formula; space group; method; result
CsGaZrBr₆; P-31c, #163; r²SCAN+rVV10; "electrons per atom (filled shells, Cs 5p) 6.0; band centre from the valence band top (filled shells, Cs 5p) -7.59 eV; electrons per atom (filled shells, Ga 4s) 1.9; band centre from the valence band top (filled shells, Ga 4s) -2.73 eV; electrons per atom (filled shells, Ga 4p) 1.0; electrons per atom (filled shells, Zr 4d) 2.5"
NiFe3Sn2(PO4)6; R3; r²SCAN+U; "electrons per atom (filled shells, Ni 3d) 8.2; band centre from the valence band top (filled shells, Ni 3d) -3.88 eV; electrons per atom (filled shells, Fe 3d) 5.8; band centre from the valence band top (filled shells, Fe 3d) -6.24 eV; electrons per atom (filled shells, Sn 5s) 0.7; band centre from the valence band top (filled shells, Sn 5s) -10.24 eV"
CsInF₄·2H₂O; C2/c, #15; r2SCAN; "electrons per atom (filled shells, O 2p) 5.0; band centre from the valence band top (filled shells, O 2p) -2.64 eV; electrons per atom (filled shells, H 1s) 0.3; band centre from the valence band top (filled shells, H 1s) -5.73 eV; electrons per atom (filled shells, F 2p) 5.7; band centre from the valence band top (filled shells, F 2p) -1.10 eV"
orthorhombic iodine; -; r²SCAN+rVV10; "electrons per atom (filled shells, I 5p) 5.0; band centre from the valence band top (filled shells, I 5p) -2.12 eV"
Mg₆ZnFeO₈; P4/mmm, #123; r²SCAN+U; "electrons per atom (filled shells, Zn 3d) 9.9; band centre from the valence band top (filled shells, Zn 3d) -6.16 eV; electrons per atom (filled shells, Fe 3d) 6.2; band centre from the valence band top (filled shells, Fe 3d) -3.40 eV; electrons per atom (filled shells, O 2p) 5.5; band centre from the valence band top (filled shells, O 2p) -4.01 eV"
CaY4Au5; P4/mmm; r2SCAN; "electrons per atom (filled shells, Y 4d) 2.2; band centre from the Fermi level (filled shells, Y 4d) -2.63 eV; electrons per atom (filled shells, Au 5d) 9.6; band centre from the Fermi level (filled shells, Au 5d) -4.97 eV"
CaAgAlF₆; P-31c, #163; r2SCAN; "electrons per atom (filled shells, Ag 4d) 10; band centre from the valence band top (filled shells, Ag 4d) -0.62 eV; electrons per atom (filled shells, Al 3p) 0.5; band centre from the valence band top (filled shells, Al 3p) -5.43 eV; electrons per atom (filled shells, F 2p) 5.7; band centre from the valence band top (filled shells, F 2p) -4.12 eV"
InB₃O₆; Ibam, #72; r2SCAN; "electrons per atom (filled shells, In 5s) 0.6; band centre from the valence band top (filled shells, In 5s) -5.81 eV; electrons per atom (filled shells, In 5p) 0.7; band centre from the valence band top (filled shells, In 5p) -4.23 eV; electrons per atom (filled shells, B 2p) 1.1; band centre from the valence band top (filled shells, B 2p) -5.77 eV"
NaMn₂InBr₆; C2/c, #15; r²SCAN+U+rVV10; "electrons per atom (filled shells, Mn 3d) 5.2; band centre from the valence band top (filled shells, Mn 3d) -4.01 eV; electrons per atom (filled shells, In 5s) 1.9; band centre from the valence band top (filled shells, In 5s) -2.13 eV; electrons per atom (filled shells, In 5p) 0.9; electrons per atom (filled shells, Br 4p) 5.6"
BaMgHF3; Cmcm; r2SCAN; "electrons per atom (filled shells, Ba 5p) 5.9; band centre from the valence band top (filled shells, Ba 5p) -10.84 eV; electrons per atom (filled shells, H 1s) 1.7; band centre from the valence band top (filled shells, H 1s) -1.06 eV; electrons per atom (filled shells, F 2p) 5.8; band centre from the valence band top (filled shells, F 2p) -3.58 eV"
Na₂MnUN₄; P2/m, #10; r2SCAN; "electrons per atom (filled shells, Mn 3d) 5.1; band centre from the valence band top (filled shells, Mn 3d) -3.40 eV; electrons per atom (filled shells, U 6d) 1.9; band centre from the valence band top (filled shells, U 6d) -3.79 eV; electrons per atom (filled shells, U 5f) 2.7; band centre from the valence band top (filled shells, U 5f) -1.90 eV"
Na₂Sc₂ZrSe₆; C2/m, #12; r²SCAN+rVV10; "electrons per atom (filled shells, Sc 3d) 1.6; electrons per atom (filled shells, Zr 4d) 2.6; electrons per atom (filled shells, Se 4p) 4.8; band centre from the valence band top (filled shells, Se 4p) -2.23 eV"
NaAlP₂O₇ (sodium aluminium diphosphate); P2₁/c, #14; r2SCAN; "electrons per atom (filled shells, Al 3p) 0.8; band centre from the valence band top (filled shells, Al 3p) -5.52 eV; electrons per atom (filled shells, P 3p) 1.1; band centre from the valence band top (filled shells, P 3p) -5.50 eV; electrons per atom (filled shells, O 2p) 5.1; band centre from the valence band top (filled shells, O 2p) -3.04 eV"
Ti2MnPdSb2; R3m; r2SCAN; "electrons per atom (filled shells, Sb 5s) 1.6; band centre from the Fermi level (filled shells, Sb 5s) -10.33 eV; electrons per atom (filled shells, Sb 5p) 3.8; band centre from the Fermi level (filled shells, Sb 5p) -3.67 eV"
ZrAgSn; Pnma; r2SCAN; "electrons per atom (filled shells, Zr 4d) 3.2; band centre from the Fermi level (filled shells, Zr 4d) -2.02 eV; electrons per atom (filled shells, Ag 4d) 9.7; band centre from the Fermi level (filled shells, Ag 4d) -5.79 eV; electrons per atom (filled shells, Sn 5s) 1.4; band centre from the Fermi level (filled shells, Sn 5s) -8.37 eV"
Cs₃Ca₂PbI₉; P-3m1, #164; r²SCAN+rVV10; "electrons per atom (filled shells, Cs 5p) 6.0; band centre from the valence band top (filled shells, Cs 5p) -7.53 eV; electrons per atom (filled shells, Pb 6s) 2.0; band centre from the valence band top (filled shells, Pb 6s) -6.41 eV; electrons per atom (filled shells, Pb 6p) 1.6; electrons per atom (filled shells, I 5p) 5.6"
EuRuB₄; Pbam, #55; r2SCAN; "electrons per atom (filled shells, Eu 5d) 1.9; band centre from the Fermi level (filled shells, Eu 5d) -4.28 eV; electrons per atom (filled shells, Eu 4f) 6.6; band centre from the Fermi level (filled shells, Eu 4f) -0.54 eV; electrons per atom (filled shells, Ru 4d) 6.9; band centre from the Fermi level (filled shells, Ru 4d) -3.06 eV"
SrIrO3; P-1; r2SCAN; "electrons per atom (filled shells, Ir 5d) 6.7; band centre from the Fermi level (filled shells, Ir 5d) -3.84 eV; electrons per atom (filled shells, O 2p) 5.0; band centre from the Fermi level (filled shells, O 2p) -4.37 eV"
half-Heusler MnPtSn; F-43m; r2SCAN; "electrons per atom (filled shells, Mn 3d) 5.5; band centre from the Fermi level (filled shells, Mn 3d) -2.99 eV; electrons per atom (filled shells, Pt 5d) 9.1; band centre from the Fermi level (filled shells, Pt 5d) -3.71 eV; electrons per atom (filled shells, Sn 5s) 1.5; band centre from the Fermi level (filled shells, Sn 5s) -7.63 eV"
RbTl₂LaI₆; R3, #146; r²SCAN+rVV10; "electrons per atom (filled shells, Rb 4p) 6.0; band centre from the valence band top (filled shells, Rb 4p) -10.17 eV; electrons per atom (filled shells, Tl 6s) 2.0; band centre from the valence band top (filled shells, Tl 6s) -3.86 eV; electrons per atom (filled shells, Tl 6p) 0.9; electrons per atom (filled shells, La 5d) 1.7"
PbEuI₄; C2/m, #12; r²SCAN+rVV10; "electrons per atom (filled shells, Pb 6s) 2.0; band centre from the valence band top (filled shells, Pb 6s) -9.01 eV; electrons per atom (filled shells, Pb 6p) 1.6; electrons per atom (filled shells, Eu 5d) 1.3; electrons per atom (filled shells, Eu 4f) 7.0; band centre from the valence band top (filled shells, Eu 4f) -0.10 eV"
Gd2Fe17N3; R-3m; r2SCAN; "electrons per atom (filled shells, Gd 5d) 2.2; band centre from the Fermi level (filled shells, Gd 5d) -2.70 eV; electrons per atom (filled shells, Gd 4f) 7.0; band centre from the Fermi level (filled shells, Gd 4f) -4.84 eV; electrons per atom (filled shells, Fe 3d) 6.7; band centre from the Fermi level (filled shells, Fe 3d) -2.69 eV"
LuOs2Si2; I4/mmm; r2SCAN; "electrons per atom (filled shells, Si 3p) 2.8; band centre from the Fermi level (filled shells, Si 3p) -4.15 eV"
K₂Cu₃Zn(PO₄)₃F; P2₁/m, #11; r²SCAN+U; "electrons per atom (filled shells, K 3p) 6.0; band centre from the valence band top (filled shells, K 3p) -11.04 eV; electrons per atom (filled shells, Cu 3d) 9.2; band centre from the valence band top (filled shells, Cu 3d) -3.17 eV; electrons per atom (filled shells, Zn 3d) 9.9; band centre from the valence band top (filled shells, Zn 3d) -3.91 eV"